Computed values

Compound & Symmetry & Functional & Width of the photon-energy range with hyperbolic dispersion [eV] & Mean imaginary part of the interband dielectric function from 800 to 2500 nm \\
\hline
Rh2AgZn3 & P4/mmm & r²SCAN & 0.00 & 26 \\